1. ZrVFe (Amm2), (010) surface: r2SCAN E_surf 2.30 J m⁻²